First-principles data

- tetragonal AuNb3 (space group P4/mmm, #123): r2SCAN meta-GGA total magnetic moment per atom 0.00 μB/atom
- tetragonal Ta6Ba5O18 (space group P4/mmm, #123): r2SCAN meta-GGA total magnetic moment per atom 0.00 μB/atom
- monoclinic ZnMgCuTe3 (space group C2/m, #12): r2SCAN+rVV10 total magnetic moment per atom 0.00 μB/atom
- RuTeSe (space group Pbca): r2SCAN meta-GGA total magnetic moment per atom 0.00 μB/atom